Computed values

low-cristobalite SiO2(101) carrying 4.9 single silanol (≡Si–OH) sites per nm², etch step (*O)3Si(CH3) + OH(g) → (*O)3Si(CH2•) + H2O(g) (OH• taking H), lateral cell size: 1.63 nm²; RPBE//r²SCAN+rVV10 (remark: not checked against measurements); adsorption energy of the pre-reaction complex (negative if exothermic) -0.28 eV; net energy change from isolated reactants to isolated products -0.74 eV; reaction energy from separated reactants to adsorbed products -1.05 eV; E_des of the gaseous product 0.32 eV
(111)-oriented germanium in which every top surface atom carries one H atom, etch step (*Ge)GeCl3 + H2O(g) → *GeH + GeCl3(OH)(g) (H2O breaking the last Ge-Ge back bond), lateral cell size: 1.25 nm²; r²SCAN+rVV10 (remark: not checked against measurements); adsorption energy of the pre-reaction complex (negative if exothermic) -0.28 eV; net energy change from isolated reactants to isolated products 0.71 eV; reaction energy from separated reactants to adsorbed products 0.39 eV; E_des of the gaseous product 0.33 eV